Computed values

Crystal & Symmetry & Theory & Volume per atom [Å^3/atom] \\
\hline
Ga$_8$ZnPt & C222, #21 & PBE & 18.7 \\